Calculated properties

r²SCAN+rVV10 predicts that a loss peak (mostly the O-H stretch of weakly hydrogen-bonded OH bonded to Si) in the infrared difference spectrum (after less before, reacting groups only, field normal to the surface, 20 cm-1 line width) of the step O-SiMe3* + WF6 → O-WF5* + SiMe3F (earlier: SiMe3(NMe2) binds at O-H and loses NMe2 as HNMe2) on α-cristobalite SiO₂(101) surface with 4.9 single silanol groups per nm² (cell area 1.6 nm²) (remark: not checked against measurements; the product may have lower forms) has an infrared intensity lost (per cell, as that of one line of the same height) of 45 km/mol.
HSE06-D3(BJ)//r²SCAN+rVV10 with a CCSD(T) cluster correction gives the reaction SnH3* + H* → SnH2* + H2(g) (elimination from an adsorbed fragment; the group's H leaves with the other site's H) at the two atoms of one dimer (Ge-SnH3 and Ge-H) on otherwise H-covered Ge(001)-2×1 (2.56 nm² cell) (remark: not checked against measurements; the path's product lies well above the lowest) a reaction energy (to the separated products) of 1.68 eV, a reaction energy (to the adsorbed products, before desorption) of 1.59 eV and a desorption energy of the gaseous product of 0.09 eV.
HISS predicts that a tungsten dopant on an aluminum site in alpha-aluminum(III) oxide (total magnetization (μB): 2 for q = -1, 1 for q = -2) (remark: one charge is never the lowest (negative U); a lower state was found; such values missed their lab check) has an emission width at 0 K (hole capture at charge -2) of 0.65 eV.
PBEsol on r²SCAN geometries gives one Tl interstitial in porous carbon-doped oxide (SiCOH) with a methyl-to-Si ratio of 2/3 (Fermi level at the middle of the band gap) (remark: not checked against measurements; the glass is a bond-switching model) a most stable charge state of 1 e.